Calculated properties

ordered InAs₀.₈₇₅P₀.₁₂₅ (#216), n-type carriers by r2SCAN+SOC (remark: The undoped crystal's own electrons and holes change the coefficient by 10 μV/K or more up to 10¹⁸ per cm³ at 600 K and up to 10¹⁸ at 900 K, and the second set's often at heavier doping and lower temperature too. Those values hang on the gap, and on giving electrons and holes the same relaxation time. r2SCAN usually makes a gap too narrow. HSE06 gives these bands a gap of 0.47 eV) -> highest power factor over relaxation time (300 K) 0.46 ×10¹⁰ W/(m K² s), highest power factor over relaxation time (600 K) 1.5 ×10¹⁰ W/(m K² s), highest power factor over relaxation time (900 K) 3.2 ×10¹⁰ W/(m K² s)
InSiP3 (Pnma), electrons by HSE06+SOC -> highest power factor over relaxation time (with a coefficient of at least 100 microvolt per K, 300 K) 12 ×10¹⁰ W/(m K² s)
ordered GaSb₀.₁₂₅As₀.₈₇₅ (#216), mobile holes (h⁺) by HSE06+SOC -> highest power factor over relaxation time (300 K) 5.9 ×10¹⁰ W/(m K² s), highest power factor over relaxation time (600 K) 21 ×10¹⁰ W/(m K² s), highest power factor over relaxation time (900 K) 41 ×10¹⁰ W/(m K² s)
Cs3IO5 (Cmcm), holes by HSE06+SOC (remark: The holes are so heavy that they may hop rather than move in bands, which the calculation assumes) -> highest power factor over relaxation time (300 K) 4.4 ×10¹⁰ W/(m K² s), highest power factor over relaxation time (600 K) 3.9 ×10¹⁰ W/(m K² s), highest power factor over relaxation time (900 K) 3.4 ×10¹⁰ W/(m K² s)
strontium bismuth vanadium oxide Sr₂BiV₃O₁₁ (#2), n-type carriers by HSE06+SOC (remark: The electrons are so heavy that they may hop rather than move in bands, which the calculation assumes) -> highest power factor over relaxation time (300 K) 9.9 ×10¹⁰ W/(m K² s), highest power factor over relaxation time (600 K) 13 ×10¹⁰ W/(m K² s), highest power factor over relaxation time (900 K) 12 ×10¹⁰ W/(m K² s)
Ag2CdSiTe2Se2 (Fmm2), electrons by HSE06+SOC -> highest power factor over relaxation time (300 K) 2.0 ×10¹⁰ W/(m K² s), highest power factor over relaxation time (600 K) 7.6 ×10¹⁰ W/(m K² s), highest power factor over relaxation time (900 K) 16 ×10¹⁰ W/(m K² s)
calcium molybdenum oxide CaMo₂O₇ (#4), n-type carriers by HSE06+SOC (remark: The electrons are so heavy that they may hop rather than move in bands, which the calculation assumes) -> highest power factor over relaxation time (300 K) 4.0 ×10¹⁰ W/(m K² s), highest power factor over relaxation time (600 K) 3.8 ×10¹⁰ W/(m K² s), highest power factor over relaxation time (900 K) 3.3 ×10¹⁰ W/(m K² s)
barium calcium indium oxide Ba₂CaIn₂O₆ (#139), mobile holes (h⁺) by r2SCAN+SOC -> highest power factor over relaxation time (with a coefficient of at least 100 microvolt per K, 300 K) 6.6 ×10¹⁰ W/(m K² s)
LiBaB3S6 (Cc), holes by r2SCAN+SOC -> highest power factor over relaxation time (300 K) 8.9 ×10¹⁰ W/(m K² s), highest power factor over relaxation time (600 K) 11 ×10¹⁰ W/(m K² s), highest power factor over relaxation time (900 K) 11 ×10¹⁰ W/(m K² s)
Ga3BN4 (Cm), holes by HSE06+SOC -> highest power factor over relaxation time (300 K) 5.4 ×10¹⁰ W/(m K² s), highest power factor over relaxation time (600 K) 22 ×10¹⁰ W/(m K² s), highest power factor over relaxation time (900 K) 46 ×10¹⁰ W/(m K² s)
C4H12F2Ga2N2O8P2 (P-1), electrons by r2SCAN+SOC -> highest power factor over relaxation time (300 K) 3.7 ×10¹⁰ W/(m K² s), highest power factor over relaxation time (600 K) 9.9 ×10¹⁰ W/(m K² s), highest power factor over relaxation time (900 K) 17 ×10¹⁰ W/(m K² s)
Sc₂O₂Te (#139), n-type carriers by r2SCAN+SOC (remark: The undoped crystal's own electrons and holes change the coefficient by 10 μV/K or more up to 10¹⁸ per cm³ at 300 K, up to 10²⁰ at 600 K and up to 10²⁰ at 900 K, and the second set's often at heavier doping and lower temperature too. Those values, of which some even have their sign reversed, hang on the gap, and on giving electrons and holes the same relaxation time. r2SCAN usually makes a gap too narrow. HSE06 gives these bands a gap of 0.55 eV) -> highest power factor over relaxation time (300 K) 10 ×10¹⁰ W/(m K² s), highest power factor over relaxation time (600 K) 20 ×10¹⁰ W/(m K² s), highest power factor over relaxation time (900 K) 28 ×10¹⁰ W/(m K² s)